compound  symmetry  case  theory  remark  total energy minus that of the P3m1 configuration in which 25% of pairs are unlike [meV atom⁻¹]
ordered Ge0.5Si0.5C  #186  -  AM05  doubtful: it includes the strain energy of another functional's geometry  -5.821
ordered Hg0.5Zn0.5Se  #186  ordering with P3m1 symmetry, 50% of pairs unlike  r2SCAN  -  0.617